Calculated properties

formula  case  theory  remark  share of the attached electron's orbital in the relaxed anion not accounted for by the isolated atoms' occupied shells [%]  root-mean-square orbital radius r$_{rms}$ of the excess electron (relaxed anion) [angstrom]
gaseous Ru(CO)2(PF3)  name: dicarbonyl(trifluorophosphine)ruthenium  ωB97M-V//ωB97X-D3(BJ)  -  8  1.9
gaseous SnMe3(NEt2)  name: (diethylamido)trimethyltin  ωB97M-V//ωB97X-D3(BJ)  the ion is at best metastable  7  2.4
gaseous SnMe3(OiPr)  name: isopropoxotrimethyltin  ωB97M-V//ωB97X-D3(BJ)  the ion is at best metastable  6  2.2
gaseous Si(GeH3)F3  name: trifluoro(germyl)silane  ωB97M-V//ωB97X-D3(BJ)  -  10  2.3
gaseous Co(SiH3)(CO)3  name: tricarbonyl(silyl)cobalt  ωB97M-V//ωB97X-D3(BJ)  -  5  2.0
gaseous IrH(PF3)2  name: hydridobis(trifluorophosphine)iridium  ωB97M-V//ωB97X-D3(BJ)  -  12  1.9